{"formula": "Ti located at the Σ7 (0001) twist grain boundary of hcp Ru", "case": "1 solute atom per 1.33 nm²", "xc": "PBEsol", "remark": "the same calculation in r2SCAN missed its lab check", "minimum segregation energy over all sites, relative to a substitutional site in bulk Ru (negative if bound) [eV]": -0.38}